{"compound": "BaCrF4", "space_group": "I4/mcm, no. 140", "method": "r2SCAN+U", "cell volume per atom [Å3/atom]": 16.9}